Compound, Symmetry, Case, Theory, Substitution energy [eV]
orthorhombic barium scandium zirconium oxide (BaSc2ZrO6), Pmn21, "point defect Pb_Ba, 1 of 4 replaced", HSE06, 3.94